## F interstitial near the amorphous Al<sub>2</sub>O<sub>3</sub>/amorphous InGaZn<sub>4</sub>O<sub>7</sub> interface, 0.3 Å deep in a-Al<sub>2</sub>O<sub>3</sub> from interface 1, 2 Al bonded in charge state +3, 1 Al + 1 Zn bonded in charge state -1
TASK results
remark: one site in one model; one charge is only metastable; the glass itself may hold the carrier; the same calculation in HSE06 missed its lab check
0/-1 trap level above the valence band edge of amorphous InGaZn<sub>4</sub>O<sub>7</sub>: -0.01 eV

## Y on Hf's site near the interface of amorphous HfO2 on amorphous InGaZn4O7, 0.7 Å into the amorphous HfO2 from interface 1, at a site bonded to 5 O
TASK results
remark: one site in one model; a metastable level in HSE06; involves a charge at which the stack's own anions bond to each other; the same calculation in HSE06 missed its lab check
+1/0 trap level above the valence band edge of amorphous InGaZn<sub>4</sub>O<sub>7</sub>: 0.64 eV